{"formula": "Mg6ZnS7", "sg": "R-3m", "case": "uniaxial strain ε = +1.5% along [0001]", "xc": "MACE-MPA-0 (machine-learned potential)", "total energy per atom referenced to zero strain [meV per atom]": 1.529, "uniaxial stress σ (positive in tension) [GPa]": 1.859}
{"formula": "AlN", "sg": "F-43m", "case": "+0.75% biaxial strain in the (111) plane", "xc": "GGA-PBEsol", "total energy per atom referenced to zero strain [meV per atom]": 1.712, "direction-averaged in-plane stress σ_ip (positive for tension) [GPa]": 3.595}
{"formula": "Ni4SiGe3", "sg": "Pm", "case": "+3% biaxial strain in the (100) plane", "xc": "GGA-PBE", "remark": "doubtful", "total energy per atom referenced to zero strain [meV per atom]": 13.06}
{"formula": "tetragonal silver monoiodide", "case": "(001) in-plane biaxial strain of +3%, no out-of-plane cell relaxation", "xc": "PBE+D3(BJ)", "total energy per atom referenced to zero strain [meV per atom]": 6.156, "direction-averaged in-plane stress σ_ip (positive for tension) [GPa]": 1.097}
{"formula": "SrHg2Si2", "sg": "Imm2", "case": "+1.2% biaxial strain in the (001) plane", "xc": "SevenNet-l3i5 (machine-learned potential)", "total energy per atom referenced to zero strain [meV per atom]": 1.413, "direction-averaged in-plane stress σ_ip (positive for tension) [GPa]": 0.783}
{"formula": "BaPbSn2O6", "sg": "I-42m", "case": "under biaxial strain of +1.5% in the (001) plane", "xc": "SevenNet-0 (machine-learned potential)", "total energy per atom referenced to zero strain [meV per atom]": 5.000, "direction-averaged in-plane stress σ_ip (positive for tension) [GPa]": 3.670}
{"formula": "MgCdSn2O6", "sg": "R3", "case": "+1.5% biaxial strain in the (10-10) plane", "xc": "SevenNet-0 (machine-learned potential)", "total energy per atom referenced to zero strain [meV per atom]": 3.435, "direction-averaged in-plane stress σ_ip (positive for tension) [GPa]": 2.868}
{"formula": "gallium monotelluride", "case": "freestanding sheet, both in-plane lattice constants changed by +3%", "xc": "LDA", "total energy per atom referenced to zero strain [meV per atom]": 14.52, "mean in-plane 2D stress (positive = tensile) [N/m]": 2.123}
{"formula": "TiTa8AlC6", "sg": "P-6m2", "case": "+2.4% biaxial strain in the (0001) plane", "xc": "MACE-MPA-0 (machine-learned potential)", "total energy per atom referenced to zero strain [meV per atom]": 21.97, "direction-averaged in-plane stress σ_ip (positive for tension) [GPa]": 10.98}
{"formula": "manganous sulfide", "sg": "Cmc2_1", "case": "uniaxial strain ε = +0.75% along [100]", "xc": "PET-OMat-S+D3(BJ) (machine-learned potential)", "remark": "doubtful", "total energy per atom referenced to zero strain [meV per atom]": 0.193, "uniaxial stress σ (positive in tension) [GPa]": 0.343}
{"formula": "Al2GaP2As", "sg": "P3m1", "case": "under biaxial strain of +1.5% in the (10-10) plane", "xc": "GFN1-xTB (tight binding)", "total energy per atom referenced to zero strain [meV per atom]": 3.598, "direction-averaged in-plane stress σ_ip (positive for tension) [GPa]": 1.742}
{"formula": "cubic double perovskite Ba2BiTaO6", "case": "+2% strain along the [001] axis, no transverse cell relaxation", "xc": "PET-OMat-S (machine-learned potential)", "total energy per atom referenced to zero strain [meV per atom]": 4.681, "uniaxial stress σ (positive in tension) [GPa]": 4.391}
{"formula": "GeBiSbTe4", "sg": "R3m", "case": "+1% biaxial strain in the (0001) plane", "xc": "MACE-MPA-0 (machine-learned potential)", "total energy per atom referenced to zero strain [meV per atom]": 0.811, "direction-averaged in-plane stress σ_ip (positive for tension) [GPa]": 0.409}
{"formula": "ordered Sn0.8Ge0.2Se2", "sg": "P-3m1", "case": "uniaxial strain ε = +1.2% along [1-100]", "xc": "MACE-MPA-0+D3(BJ) (machine-learned potential)", "total energy per atom referenced to zero strain [meV per atom]": 0.837, "uniaxial stress σ (positive in tension) [GPa]": 0.883}
{"formula": "Ni3Fe", "sg": "R-3m", "case": "(11-20) in-plane biaxial strain of +1%, no out-of-plane cell relaxation", "xc": "EAM (force field)", "total energy per atom referenced to zero strain [meV per atom]": 3.558, "direction-averaged in-plane stress σ_ip (positive for tension) [GPa]": 5.125}
{"formula": "Al5B2P7", "sg": "Imm2", "case": "under biaxial strain of +1.5% in the (001) plane", "xc": "PET-OMat-S+D3(BJ) (machine-learned potential)", "total energy per atom referenced to zero strain [meV per atom]": 4.042, "direction-averaged in-plane stress σ_ip (positive for tension) [GPa]": 2.438}